| Formula | Symmetry | Theory | Volume [Å³ per atom] |
|---|---|---|---|
| FePtPdCu | F222 | r2SCAN+rVV10 | 13 |
| trigonal Ni3Co4Ge2 | P-3m1, No. 164 | PET-OMat-S (machine-learned potential) | 11 |